Simulation summary

Ca2PtRhSi2 [P21/m], 2 + 2 superlattice
functional: r²SCAN
mean separation ⟨d⟩ between rhodium and its 4 closest neighbors: 2.429 Å
mean separation ⟨d⟩ between platinum and its 4 closest neighbors: 2.489 Å